| Formula | Symmetry | Theory | net magnetic moment μ [Bohr magnetons per atom] |
|---|---|---|---|
| La₅Tl₂PbN | I4/mcm | GGA-PBE | 0.0 |